First-principles data

Formula & Case & Theory & Remark & ¹⁷O NMR quadrupolar coupling parameter C_Q [MHz] \\
\hline
a-InGaZnO$_4$ & O atom (bonded to 1 Ga and 2 Zn; 2.55 Å from the defect) at an O vacancy holding two H (charge 0; as two H on metals; the missing O was bonded to 2 In, 1 Ga and 1 Zn; nearest metals In at 2.1 Å, Zn at 2.2 Å, Ga at 2.3 Å, In at 2.6 Å and Zn at 3.0 Å) & HSE06 on r2SCAN geometries & such values missed their lab check; a learned potential made the glass & 5.81 \\